GGA-PBEsol run on chalcopyrite copper gallium disulfide in I4̄2d, -0.75% uniaxial strain along [100] finished: hole effective mass (harmonic mean over directions) = 0.350 m_e, E_strained − E_unstrained = 0.224 meV atom⁻¹, axial stress under uniaxial loading (tensile positive) = -0.463 GPa; vs observed: unstrained CuGaS2 (chalcopyrite, I-42d): hole mass = 0.69 m_e
TM run on orthorhombic Ga₂SbP₂As in Pmm2 (remark: doubtful: it includes the strain energy of another functional's geometry) finished: ΔE_f = 0.06 eV atom⁻¹